| Formula | Symmetry | System | Method | Remark | Result |
|---|---|---|---|---|---|
| wurtzite AlN | P63mc | Ge on Al's site next to Si on Al's site, charge -1, spin 1/2, about Cs symmetry | DFT-HSE06 | this charge is never the stable one | integrated spin density summed over all Al sites 0.22 electrons; integrated spin density summed over all Ge sites 0.44 electrons; integrated spin density summed over all N sites 0.33 electrons; integrated spin density summed over all Si sites 0.01 electrons |
| alpha-Al<sub>2</sub>O<sub>3</sub> | #167 | Mg substitutional on Al next to a Zr substitutional on Al, q = -1, S = 1/2, approximately C1 symmetry | PBEsol on HSE06 geometries | - | integrated spin density summed over all Al sites 0.04 electrons; integrated spin density summed over all Mg sites 0.01 electrons; integrated spin density summed over all O sites 0.29 electrons; integrated spin density summed over all Zr sites 0.66 electrons |